Computed values

Li4AuBr5 (space group R3m) by r²SCAN → crystal density 4.005 g/cm^3, ⟨dNN⟩ 2.529 Å, length of lattice vector a 4.171 Å, unit cell dimension c 51.53 Å, average distance from the Au site to its 4 nearest neighbors 2.681 Å
Pt6TiZn (space group P4/mmm, #123) by PBEsol (remark: without LO-TO splitting) → maximum zone-center phonon frequency (no LO-TO splitting) 247 cm-1
GaAgMgSe2S (space group P1, #1) by r²SCAN → CBM effective mass 0.17 m_e
AgZnBaGe2 (space group I-4m2, #119) by r²SCAN → crystal density 6.779 g/cm^3, ⟨dNN⟩ 2.796 Å, length of lattice vector a 4.539 Å, unit cell dimension c 10.84 Å, average distance from the Zn site to its 4 nearest neighbors 2.676 Å
LiNbO2 (space group R3m) by PBEsol → calculated min. direct gap 1.701 eV
Cd2PbSeTe2 (space group Cm, #8), under uniaxial strain of -0.75% in the [010] direction by HSEsol → calculated min. direct gap 2.092 eV
TaPd (space group P4/nmm) by vdW-DF3-opt1 → frequency of the lowest Γ-point optical mode (negative values denote imaginary frequencies) 130.0 cm-1
CdBeGe2P4 (space group I-4, #82) by PBEsol (remark: doubtful) → ε(0) 13.7
Al4Ag4S5O3 (space group P1, #1) by HSE06 → average bond length from S to its 2 closest atoms 2.269 Å
WZnO4 (space group P2/c, #13), under uniaxial strain of -2% in the [010] direction by DD-RSH-CAM → calculated min. direct gap 5.803 eV
ThTeF2 (space group Pmmn, #59) by PBEsol → calculated Eg 1.21 eV
CdSO4 (space group Cmcm), on the lattice of CaSO4 by HSE06+BSE → n_BSE(589 nm) 1.824
TiBaN2 (space group P4/nmm, #129) by SCAN → atomic volume 16.0 Å^3/atom
BiCa2I (space group R-3m, #166) by evGW0@r²SCAN → calculated min. direct gap 1.957 eV
AuAgSr2O4 (space group C2/m, #12) by r²SCAN → ΔEf -1.70 eV atom⁻¹
Sr2Ag (space group Pnnm), at 1 GPa by LDA → atomic volume 37.8 Å^3/atom